Calculated properties

Compound	Symmetry	Case	Functional	Remark	Binding energy of the solute–vacancy pair (positive values mean binding) [eV]
ruthenium aluminide	Pm-3m	Sb diffusing by the vacancy mechanism, starting from Sb_Ru + V_Ru, lowest-energy pair with Sb moved to the Al site	PBEsol on r2SCAN geometries	not checked against measurements; may not be converged with the cell's size; the host rearranges differently round the pair and the lone vacancy	0.63
niobium(IV) carbide	Fm-3m	Li diffusing by the vacancy mechanism, occupying the Nb lattice site, associated with a missing Nb atom	r2SCAN	not checked against measurements; may not be converged with the cell's size	-0.22
TiTaN₂	I4₁/amd	Mn diffusing by the vacancy mechanism, atomically ordered alloy, impurity substituting for nitrogen and paired with a vacant nitrogen site	r2SCAN	not checked against measurements	0.05
molybdenum phosphide	P-6m2	Os diffusing by the vacancy mechanism, occupying the Mo lattice site, associated with a missing Mo atom	optB86b-vdW on r2SCAN geometries	not checked against measurements; a structure wasn't relaxed in its final electronic state	0.22
Nb₄N₃	I4/mmm	Ge diffusing by the vacancy mechanism, occupying the Nb lattice site, associated with a missing Nb atom	PBEsol on r2SCAN geometries	not checked against measurements	0.22
NiAl	Pm-3m	Hf migration by the vacancy mechanism, starting from Hf on Ni's site and a vacancy of Ni, whose lowest pair has Hf moved to Al's site	r2SCAN	not checked against measurements; the host rearranges differently round the pair and the lone vacancy	0.43
RhSi	Pnma	Ni migration by the vacancy mechanism, on Rh's site, paired with a vacancy of Rh, axes b < a < c	r2SCAN	not checked against measurements	0.14
WC	P-6m2	Ga migration by the vacancy mechanism, on C's site, paired with a vacancy of C	r2SCAN	not checked against measurements	0.40